Calculated properties

Within TASK, Ge replacing a dangling-bond Al atom whose three back-bonds go to N, near the Si3N4/Al0.25Ga0.75N interface on the polar faces of Al0.25Ga0.75N (0.7 Å from interface 1 on the Al0.25Ga0.75N side, metal-face Al0.25Ga0.75N(0001) in contact with Si3N4) (remark: one site in one model; the same calculation in HSE06 missed its lab check) is found to have a defect transition level (+1/0) above E_V of Al0.25Ga0.75N of 1.19 eV. an OH-treated Ga dangling bond (N3 back-bonded) near the SiO2/Al0.25Ga0.75N interface on the polar faces (0.6 Å from interface 1 on the Al0.25Ga0.75N side, metal-face Al0.25Ga0.75N(0001) in contact with SiO2) was studied in HSE (remark: one site in one model; a metastable level; a lower structure may be missing; the passivant also bonds to other atoms; this method missed its lab check), where its defect transition level (+2/+1) above E_V of Al0.25Ga0.75N equals 0.38 eV. an Al vacancy near the interface of Al2O3 on Al0.25Ga0.75N(0001) (0.8 Å into the Al0.25Ga0.75N from interface 1, the Ga face, (0001), of Al0.25Ga0.75N against Al2O3, at a site bonded to 3 N + 1 O) was studied in r²SCAN (remark: one site in one model; the defect moves or rebonds away from this site; includes a wider rearrangement of the stack; not converged with the cell's size; the same calculation in HSE06 missed its lab check), where its defect transition level (+3/+2) above E_V of Al0.25Ga0.75N equals 0.95 eV.